Ti3SiC (Pm-3m), on the lattice of Ti3GaC by HSE06 hybrid DFT → lowest zone-centre optic mode frequency (negative when imaginary) 41.18 cm-1
Sn4S7Se (R3m) by r2SCAN meta-GGA → lowest zone-centre optic mode frequency (negative when imaginary) 61.53 cm-1, Tr(κ_L)/3 at room temperature 5.694 W/m-K, κ_ph(300 K) perpendicular to the c axis 5.593 W/m-K, κ_L,c(300 K) 5.898 W/m-K, Tr(κ_L)/3 at room temperature with zero isotopic mass variance 5.778 W/m-K